Computed values

compound	space group	system	functional	result
hexagonal Sr2ThS3	P63/mmc	-	r2SCAN+rVV10	ρ_calc 5.45 g/cm³; ΔE vs. competing phases 73 meV atom⁻¹; energy of cohesion 5.52 eV/atom
Mg3Cd3Bi4	P3m1	-	r2SCAN meta-GGA	ρ_calc 7.28 g/cm³; ΔE vs. competing phases 26 meV atom⁻¹; energy of cohesion 1.88 eV/atom; total DOS at the Fermi energy 0.16 per eV per atom
Na3NbSe4	Pmn21	-	DFT (PBE)	ρ_calc 2.99 g/cm³; ΔE vs. competing phases 8 meV atom⁻¹; energy of cohesion 3.56 eV/atom
Cu3O4	C2/m	-	r2SCAN meta-GGA	ρ_calc 5.83 g/cm³; energy of cohesion 3.91 eV/atom; total DOS at the Fermi energy 0.243 per eV per atom
RhO(OH)	P212121	no spin	r2SCAN meta-GGA	ρ_calc 6.89 g/cm³; energy of cohesion 4.38 eV/atom
trigonal GdTiTaO6	P312	-	r2SCAN meta-GGA	ρ_calc 7.00 g/cm³; energy of cohesion 7.17 eV/atom
hexagonal YNiAl	P-62m	-	r2SCAN meta-GGA	ρ_calc 5.35 g/cm³; ΔE vs. competing phases 8 meV atom⁻¹; energy of cohesion 4.71 eV/atom; total DOS at the Fermi energy 0.78 per eV per atom
tetragonal PrOBr	P4/nmm	-	DFT (PBE)	ρ_calc 5.30 g/cm³; ΔE vs. competing phases -110 meV atom⁻¹